| Formula | Symmetry | Case | Theory | Remark | Result |
|---|---|---|---|---|---|
| the gas-phase ligand exchange InCp + AlCl3 → InCl + AlCpCl2 | - | - | ωB97X-D3(BJ) | - | entropy change of the reaction at 298 K and 1 bar 13.6 J/(mol K); zero-point energy correction to the reaction enthalpy 2.4 kJ mol⁻¹ |
| neon–silver neutral-atom pair in isolation | - | lowest-lying state found, central collision (b = 0), energy in the centre-of-mass frame | scalar-relativistic Hartree-Fock | not checked against measurements | distance of closest approach at 1 eV 2.090 angstrom; distance of closest approach at 3 eV 1.777 angstrom; distance of closest approach at 10 eV 1.480 angstrom; distance of closest approach at 30 eV 1.227 angstrom; distance of closest approach at 100 eV 0.948 angstrom; distance of closest approach at 300 eV 0.707 angstrom |
| the gas-phase reaction SiF3(hfac) → SiF3 + hfac | - | hfac: hexafluoroacetylacetonato | ωB97M(2)//PBE0-D3(BJ) | not checked against measurements | bond dissociation enthalpy (BDE) at 298 K 450.3 kJ mol⁻¹ |
| Al/o-HfO2/Al stack in short circuit ((001)-oriented Pca2_1 film, (111)-oriented metal) | - | 8 cation layers, mismatch taken up by straining the fcc Al, abrupt interfaces, no domain walls, P = 0 taken at cubic fluorite | PBEsol in Quantum ESPRESSO on r2SCAN+rVV10 geometries | not checked against measurements; the electrode is strained by up to 7.3% | internal electric field along the film normal (positive along the polarization) 0.2 MV/cm |
| gaseous RhBr2 | - | name: rhodium dibromide | ωB97X-D3(BJ) | - | rhodium–bromine distance (centre to ligand) 2.340 angstrom; ∠Br–Rh–Br 180 ° |
| an adlayer of RhCp on Rh(111) | - | 1.01 nm² cell | rev-vdW-DF2 | not checked against measurements | adsorbate formation energy averaged over the layer, 1.0 nm⁻², with chemical potentials set by Rh(s), CH4(g) and H2(g) 5.08 eV; adsorbate formation energy averaged over the layer, 2.0 nm⁻², with chemical potentials set by Rh(s), CH4(g) and H2(g) 5.11 eV; adsorbate formation energy averaged over the layer, 3.0 nm⁻², with chemical potentials set by Rh(s), CH4(g) and H2(g) 5.08 eV; adsorbate formation energy averaged over the layer, 4.0 nm⁻², with chemical potentials set by Rh(s), CH4(g) and H2(g) 5.19 eV |
| HfZrO4 | Pc | N on O's site, polar orthorhombic phase, Hf and Zr in alternate (001) planes, charge +2, spin 1/2, on the O site with 2 Hf and 1 Zr at a mean 2.11 Å, about C1 symmetry, nucleus: Zr with 7 O at 2.02 to 2.45 Å, 3.25 Å from the atom with the most spin | DD-PBE0 on HSE06 geometries | - | quadrupolar coupling constant of ⁹¹Zr -57.7 MHz; Voronoi atomic spin population ρ 0.008 electrons |
| initially pristine α-quartz SiO2(0001) siloxane surface in which 0.7 oxygen atoms per nm² have each been exchanged for 2 Cl | - | 1.44 nm² slab cell | r2SCAN+rVV10 | - | vacuum potential energy step change from the unmodified surface, relative to the deep-slab potential 0.01 eV |
| HfO2/InAs(001) stack (In-terminated substrate) | - | Hf atom (bonded to 7 O at 2.07 to 2.23 Å; 3.7 Å into the amorphous HfO2 from the interface) in a stack | r2SCAN ΔSCF on HSE06 geometries | atoms' shifts narrowly missed their lab check; one small model of the interface; the frozen core made Hf's shifts 21% too large in test molecules | ΔBE(Hf 4f) vs. the amorphous HfO2 interior mean 0.43 eV |
| amorphous InGaZnO4 with a low mass density of 4.75 g cm⁻³ | - | In atom (bonded to 6 O at 2.11 to 2.61 Å), non-defective cell, melt-quench realization 8 | r2SCAN | such values missed their lab check, which had only other elements; a learned potential made the glass | ¹¹⁵In quadrupolar coupling constant C_Q 287 MHz; EFG asymmetry parameter η 0.46 |
| one Cu atom on free-standing pristine monolayer 1H-MoS2, at 6% biaxial tension | - | where it lands | r2SCAN+rVV10 | - | net atomic charge of Cu from Bader analysis 0.58 e; shortest Cu-S distance 2.24 angstrom; shortest Cu-Mo distance 2.60 angstrom |
| an O vacancy near the interface of amorphous HfO2 on amorphous In3GaZn2O8 | - | 6.6 Å into the amorphous In3GaZn2O8 from interface 2, at a site bonded to 1 Ga + 1 In + 1 Zn | r2SCAN | one site in one model; shallow levels aren't counted; the defect moves or rebonds away from this site; a nearby site is lower; a lower state of another sort isn't counted; a lower structure may be missing | equilibrium charge state for E_F = E_VBM of a-In3GaZn2O8 2 e; stable charge state at the CBM of amorphous In3GaZn2O8 0.00 e |